DFT results

## Na$_{2}$CuV$_{2}$F$_{14}$ in P2$_{1}$
r2SCAN+U+rVV10 results
ΔH$_{f}$: -2.73 eV per atom